DFT results

We ran HSE06 hybrid DFT on potassium iron chloride (KFeCl3) [C2/m] and found that its net magnetic moment is 0.8 μB/atom.
We ran DFT (PBEsol) on the (101) surface of cobalt silicide (Co3Si) [I4/mcm] (8.0 Å thin film) and found that its net magnetic moment is 0.8 μB/atom.